Simulation summary

When the point defect Cu_i in diamond cubic silicon in Fd-3m (neutral charge state, 1 unpaired electron, defect concentration 1 × 10²⁰ cm⁻³) is calculated with HSE06 (partly with r2SCAN force constants) + T-matrix and Boltzmann transport (remark: the same calculation in r2SCAN missed its lab check; leaves out scattering by the defect's spin or reorientation), the average phonon-defect scattering rate at 1 THz is 0.30 ns⁻¹, the average phonon-defect scattering rate at 1.5 THz is 4.7 ns⁻¹, the average phonon-defect scattering rate at 2 THz is 450 ns⁻¹, the average phonon-defect scattering rate at 3 THz is 28 ns⁻¹, the average phonon-defect scattering rate at 4 THz is 57 ns⁻¹ and the average phonon-defect scattering rate at 6 THz is 72 ns⁻¹.
We ran HSE06 (partly with r2SCAN force constants) + T-matrix and Boltzmann transport on potassium incorporated on the zinc sublattice in B4 ZnO (charge -1, no free-carrier scattering, 1e20 defects/cm³) (remark: the same calculation in r2SCAN missed its lab check on dopants that give free carriers; the defect's scattering is probably a little low; the longest shear waves are probably too slow) and found that its average phonon-defect scattering rate at 0.5 THz is 0.095 ns⁻¹ and its average phonon-defect scattering rate at 1 THz is 1.2 ns⁻¹.